Simulation summary

Task: estimate the GGA-PBEsol result for In3PAsSb (Imm2, no. 44) (remark: doubtful).
Answer: elastic Debye temperature 226.1 K

Q: What does GGA-PBE give for wurtzite aluminum arsenide (P63mc, no. 186)?
A: The static dielectric constant is 11.5.
Experimentally, AlAs (zincblende, F-43m) has a static permittivity of 10.1 (298 K).

Task: estimate the PW91 result for the (11-20) ordered Cd0.8Hg0.2Te surface (R3m, no. 160) (9.2 Å thick film) (remark: doubtful: it includes the strain energy of another functional's geometry).
Answer: surface energy 0.23 J/m2

Q: What does PBE0@PBE give for the (001) rutile magnesium fluoride surface (7.7 Å thick film)?
A: The electron affinity is 1.24 eV.

Task: estimate the SCAN result for the (001) rock salt lead selenide surface (15.3 Å thick film).
Answer: ionization potential 4.55 eV

Q: What does GGA-PBEsol give for SnGeSi4O12 (C222, no. 21)?
A: The density is 2.972 g/cm³, the mean distance to the nearest neighbour is 1.641 Å, the lattice constant a is 5.178 Å, the lattice constant b is 9.221 Å, the lattice constant c is 11.60 Å and the mean distance from Ge to its 4 nearest neighbours is 1.739 Å.

Task: estimate the DFT-LDA result for the (110) Heusler Ru2TiSn surface (Fm-3m, no. 225) (6.6 Å thick film) (remark: doubtful: it includes the strain energy of another functional's geometry).
Answer: surface energy 2.45 J/m2

Q: What does r2SCAN+rVV10 give for the (110) ordered MgS0.5Se0.5 surface (P4/mmm, no. 123) (8.0 Å thick film) (remark: doubtful: it includes the strain energy of another functional's geometry)?
A: The surface energy is 0.56 J/m2.